Computed values

According to r²SCAN, the (010) surface of V5Ge in Cmmm (12.2 Å film) has a workfunction of 4.93 eV. At the TASK level, the BaScP(101) surface in #129 (t_film = 7.8 Å) shows a workfunction of 1.93 eV. According to GGA-PBEsol, the HfRu2Ge(110) surface in #225 (t_film = 8.8 Å) has a workfunction of 4.29 eV. According to HSE, the Co6Ga5Al(010) surface in #65 (t_film = 6.0 Å) has a workfunction of 4.65 eV. According to HSE, the (11-20) surface of Sc4NiCu2Ga in R-3m (11.4 Å film) has a workfunction of 3.60 eV. According to DFT-LDA, In substituting for Pd in a sheet of PdGeS3 (1 in 4) (remark: doubtful) has a workfunction of 5.20 eV. According to WC, the (110) surface of VW3 in Fm-3m (6.6 Å film) has a workfunction of 4.89 eV. According to r²SCAN, the (110) surface of MgTaRu2 in Fm-3m (6.6 Å film) has a workfunction of 4.47 eV. According to HSE, the Sc2TiZn6(10-10) surface in #191 (t_film = 19.2 Å) has a workfunction of 4.19 eV. At the HSE12s level, the CaAg3Ga3(010) surface in #11 (t_film = 8.7 Å) shows a workfunction of 3.83 eV. At the rev-vdW-DF2 level, a (001) thin film of RhPt3In (film thickness ca. 8 Å, Miller indices {110} referred to the underlying tetragonal lattice) shows a workfunction of 5.31 eV. At the HSE level, Nb substituting for W in a sheet of WMoTe4 (1 in 6) shows a workfunction of 5.01 eV. According to r²SCAN, the BaVN3(100) surface in #63 (t_film = 6.4 Å) (remark: doubtful: the cells may differ in a second way, such as a distortion that only some of them made, so their differences needn't come from the stated change) has a workfunction of 2.85 eV. According to r²SCAN, the BaCuAlSi2(100) surface in #119 (t_film = 4.3 Å) has a workfunction of 2.98 eV. At the WC level, the Sr4Ca3Zn2(010) surface in #12 (t_film = 8.5 Å) shows a workfunction of 1.24 eV. According to DFT-LDA, the PdNiTe(010) surface in #62 (t_film = 7.5 Å) has a workfunction of 4.76 eV. At the GGA-PBEsol level, a (100) thin film of Ag3Sn (t_film ≈ 9 Å, surface ∥ parent {11-20}_hex, Au replacing the outermost Ag) shows a workfunction of 4.67 eV. At the GGA-PBEsol level, the (001) surface of LaPt2Zn4 in P42/mnm (10.5 Å film) shows a workfunction of 4.11 eV. At the HSE level, the (101) surface of Nb5WMn4 in P4/mmm (9.0 Å film) shows a workfunction of 4.09 eV. At the HSEsol level, the Ta2MoPd(110) surface in #123 (t_film = 11.4 Å) shows a workfunction of 4.66 eV. According to r²SCAN, the ScAuIn(10-10) surface in #194 (t_film = 16.5 Å) has a workfunction of 3.07 eV. According to GGA-PBEsol, the TaRh(001) surface in #51 (t_film = 9.6 Å) has a workfunction of 4.68 eV. At the MS0 level, the VWMoGe6(100) surface in #42 (t_film = 4.6 Å) shows a workfunction of 4.49 eV. At the HSE level, the MgLaPdSi2(100) surface in #119 (t_film = 10.4 Å) shows a workfunction of 3.76 eV.